First-principles data

Na₂Cu₂CrTe₄ in C2/m, no. 12
functional: r2SCAN
nearest-neighbour bond length d(Cu–Te): 2.60 Å
nearest-neighbour bond length d(Cr–Te): 2.78 Å
nearest-neighbour bond length d(Na–Te): 3.23 Å